Within PBEsol, KP2Rh2 (I4/mmm) is found to have a magnetic moment of 0.00 μB/atom.
thallium tungstate (Tl2WO4) (P-3m1) was studied in r²SCAN, where its magnetic moment equals 0.00 μB/atom.
AgPbTh (P63mc) was studied in PBEsol, where its magnetic moment equals 0.00 μB/atom.
Within r²SCAN, Y2O2S (Immm) is found to have a magnetic moment of 0.00 μB/atom.
Within r²SCAN, PrOsC2 (Amm2) (remark: 4f moments left out) is found to have a magnetic moment of 0.00 μB/atom.
Within PBE0, BeO4Rb2Si (F-43m) is found to have a magnetic moment of 0.00 μB/atom.
HgKLiS2 (P3m1) was studied in r²SCAN, where its magnetic moment equals 0.00 μB/atom.
Within HSE06, calcium peroxide (CaO2) (Pnma) is found to have a magnetic moment of 0.00 μB/atom.
Within PBEsol, AlC2Sc2Ta (P63/mmc) is found to have a magnetic moment of 0.00 μB/atom.
Ti2O3(OH)2·2H2O (Fmm2) was studied in r2SCAN+rVV10, where its magnetic moment equals 0.00 μB/atom.
Within PBEsol, Pd5Cd4Si (P4/mmm) is found to have a magnetic moment of 0.00 μB/atom.
Pt3Y5 (P63/mcm) was studied in r²SCAN, where its magnetic moment equals 0.00 μB/atom.
BiCaLi (Pnma) was studied in r²SCAN, where its magnetic moment equals 0.00 μB/atom.
Within r2SCAN+rVV10, AgCdCsTe2 (P21/c) is found to have a magnetic moment of 0.00 μB/atom.
Within r2SCAN+D4, Ag2I6Te (P-31m) is found to have a magnetic moment of 0.00 μB/atom.
Within PBEsol, Al4H3Si4Sr4 (P3m1) is found to have a magnetic moment of 0.00 μB/atom.
Within PBE, In2LuZn2 (I4/mmm) is found to have a magnetic moment of 0.00 μB/atom.
Within r²SCAN, BaLi2Se4Si (I-42m) is found to have a magnetic moment of 0.00 μB/atom.
ordered Zr0.5Ti0.5Al2 (R-3m) was studied in r²SCAN, where its magnetic moment equals 0.00 μB/atom.
Within r2SCAN+rVV10, BPH2 (P3m1) is found to have a magnetic moment of 0.00 μB/atom.
Within PBE, BSnTh (P63/mmc) is found to have a magnetic moment of 0.00 μB/atom.
BaS2Sn2 (P-3m1) was studied in r2SCAN+rVV10, where its magnetic moment equals 0.00 μB/atom.
Within r2SCAN+rVV10, F3Mg3N (Pm-3m) is found to have a magnetic moment of 0.00 μB/atom.
demicheleite-(Cl) (BiSCl) (Pnma) was studied in optB88-vdW, where its magnetic moment equals 0.00 μB/atom.
Within r2SCAN+rVV10, orthorhombic cesium lead chloride (Pnma) is found to have a magnetic moment of 0.00 μB/atom.
ordered LiSb0.5As0.5 (P212121) was studied in r²SCAN, where its magnetic moment equals 0.00 μB/atom.
tin(II) oxalate (SnC2O4) (C2/c) was studied in r2SCAN+rVV10, where its magnetic moment equals 0.00 μB/atom.
ZrW2B4 (Immm) was studied in PBEsol, where its magnetic moment equals 0.00 μB/atom.
Within r2SCAN+rVV10, Cs2WO4 (Pnma) is found to have a magnetic moment of 0.00 μB/atom.
Within r2SCAN+rVV10, Ca4IrN3 (Amm2) is found to have a magnetic moment of 0.00 μB/atom.
Ba2O3Pd (Immm) was studied in r²SCAN, where its magnetic moment equals 0.00 μB/atom.
Within r2SCAN+rVV10, AgBr2Cs (Cmcm) is found to have a magnetic moment of 0.00 μB/atom.